{"formula": "W(110), with half a layer of O in threefold hollows (2×1)", "case": "HfCl4 adsorbed on a full inhibitor layer of (dimethylamino)trimethylsilane (bound by SiMe3(NMe2) → SiC3H9* + C2H6N*; 1.2 per nm²), 1.70 nm² cell", "xc": "transition-state theory on rev-vdW-DF2//r2SCAN+rVV10", "remark": "not checked against measurements; with estimated vibrations", "Arrhenius Ea for molecular desorption at 250 °C [eV]": 1.28, "log10(k_des/s⁻¹) for molecular desorption at 150 °C": 1.9, "log10(k_des/s⁻¹) for molecular desorption at 250 °C": 4.9, "log10(k_des/s⁻¹) for molecular desorption at 350 °C": 6.8}
{"formula": "methylated amorphous SiO2 (a model of SiOCH), with 2.8 Si-CH3 and 1.4 OH per nm², carrying the product of O-H* + Ru(dmpd)2 → O-Ru(dmpd)* + Hdmpd", "case": "H2 adsorbed, 1.45 nm² supercell", "xc": "r2SCAN+rVV10", "remark": "one patch of a glass that a learned potential made; the precursor's own reaction is doubtful; the slab may have a lower form", "adsorption-induced dipole moment per cell, positive if its positive end points away from the surface [e Å]": -0.23, "ZPVE contribution to the adsorption energy [eV]": 0.16, "harmonic ΔS of adsorption at 250 °C and 1 bar [J/(mol K)]": -122}
{"formula": "pristine (100) surface of TiN", "case": "reaction MoO2Cl2 → MoO2Cl* + Cl* at a full inhibitor layer of 1,3-diisopropylimidazol-2-ylidene (bound by IiPr → C9H15N2* + ½ H2; 1.7 per nm²), 1.78 nm² supercell", "xc": "r2SCAN+rVV10", "remark": "not checked against measurements; its electronic state is in doubt", "ΔE_rxn (separated reactants → adsorbed products) [eV]": -3.70}
{"formula": "amorphous HfO₂ with 6.7 OH/nm²", "case": "reaction OctSH → C8H17S* + H* (by S-H scission; OctSH = 1-octanethiol), 2.39 nm² supercell", "xc": "HSE06-D3(BJ)//r2SCAN+rVV10", "remark": "not checked against measurements; one patch of a glass that a learned potential made; the product is barely a minimum", "ΔE_rxn (separated reactants → adsorbed products) [eV]": -1.41}